{"formula": "elpasolite Cs2F6NaSc", "xc": "r2SCAN+rVV10", "V/N [Å3/atom]": 16.7}
{"formula": "CaF3Na", "sg": "Cmcm", "case": "without spin polarization", "xc": "r2SCAN+rVV10", "V/N [Å3/atom]": 13.6}
{"formula": "Ag2Ba3Te6", "sg": "Imm2", "xc": "r2SCAN+rVV10", "E_form [eV atom⁻¹]": -1.22}
{"formula": "Ni2Be2Al", "sg": "I4/mmm", "xc": "DFT-r2SCAN", "ρ [g/cm^3]": 5.18, "energy relative to competing phases [meV atom⁻¹]": 267, "energy of cohesion [eV atom⁻¹]": 4.31, "DOS at E_F [per eV per atom]": 0.27}